First-principles data

Within r2SCAN+rVV10, Ba4SI4 (C2/m) is found to have a 5p orbital population per Ba atom (occupied states) of 6.0, a barium 5p band centre (filled states only, Fermi level at zero) of -15.04 eV, a 3p orbital population per S atom (occupied states) of 5.4, a sulfur 3p band centre (filled states only, Fermi level at zero) of -4.07 eV, a 5p orbital population per I atom (occupied states) of 5.7 and an iodine 5p band centre (filled states only, Fermi level at zero) of -4.99 eV.